We ran r2SCAN+rVV10 on SrI2·6H2O (P321) and found that its formation enthalpy is -1.23 eV atom⁻¹. In experiments on it, the formation enthalpy is -571.2 kcal/mol for SrI2(H2O)6 (single crystal, 298 K). We ran DFT-r2SCAN on Ba₂Re₂O₉ (Pnma) and found that its formation enthalpy is -2.37 eV atom⁻¹.